crystal; case; method; remark; mean defect scattering rate of 2 THz phonons [ns⁻¹]; mean defect scattering rate of 3 THz phonons [ns⁻¹]; mean defect scattering rate of 4 THz phonons [ns⁻¹]; mean defect scattering rate of 6 THz phonons [ns⁻¹]; mean defect scattering rate of 8 THz phonons [ns⁻¹]; mean defect scattering rate of 12 THz phonons [ns⁻¹]
4H-SiC; substitutional vanadium on the Si site, 4H, site Si_k, q = -1, 2S = 2, n_def = 1 × 10²⁰ cm⁻³, no phonon-carrier scattering; r2SCAN + T-matrix and Boltzmann transport; "this method missed its lab check on dopants that give free carriers; the defect's scattering is probably a little low; leaves out scattering by the defect's spin or reorientation"; 0.21; 1.5; 10; 210; 93; 67